First-principles data

[r2SCAN+rVV10] α-cristobalite SiO2(101) surface with 4.9 single silanol groups per nm², band of the O-H stretch of hydrogen-bonded OH bonded to La and Si (the lower in wavenumber of 2 such; one mode per cell) at the reacting site before the step La-O-H* + Hf(NMe2)4 → La-O-Hf(NMe2)3* + HNMe2 (earlier: LaCp3 binds at O-H and loses Cp as CpH, then H2O replaces the grafted group's Cp with OH, releasing CpH (twice)), 1.6 nm² cell (remark: not checked against measurements; other bonds also changed, which the equation doesn't show): IR band intensity per simulation cell (electric field along the surface normal) = 360 km/mol
[rev-vdW-DF2] amorphous InGaZnO4 with 6.9 OH/nm², band of the Zr-Cl stretch of Cl bonded to Zr (one mode per cell) at the reacting site before the step O-ZrCl3* + H2O → O-ZrCl2(OH)* + HCl (earlier: ZrCl4 binds at O-H and loses Cl as HCl), 1.2 nm² cell (remark: not checked against measurements; one small patch, and a learned potential made the glass; other bonds also changed, which the equation doesn't show): IR band intensity per simulation cell (electric field along the surface normal) = 51 km/mol
[DFT (PBEsol)] hydroxylated α-Al2O3(0001) with a bridging OH density of 15.3 nm⁻², band of the skeletal bend at C bonded to O and Ru (mixed with the skeletal bend at Ru bonded to six C and O; the lower in wavenumber of 2 such; one mode per cell) at the reacting site after the step Ru(chd)(CO)3 → Ru(chd)(CO)2* + CO (chd = 1,3-cyclohexadiene), 1.4 nm² cell (remark: not checked against measurements; the product may have lower forms; less sure, as it couples to atoms that were held): IR band intensity per simulation cell (electric field along the surface normal) = 0.6 km/mol
[r2SCAN+rVV10] clean Ir(111), band of the symmetric C-H stretch of CH3 bonded to C (the lower in wavenumber of 2 such; one mode per cell) at the reacting site before the step ZnEt* → Zn* + Et* (earlier: ZnEt2 dissociates at its bond to Et), 1.0 nm² cell (remark: not checked against measurements; noisy force constants): IR band intensity per simulation cell (electric field along the surface normal) = 0.0 km/mol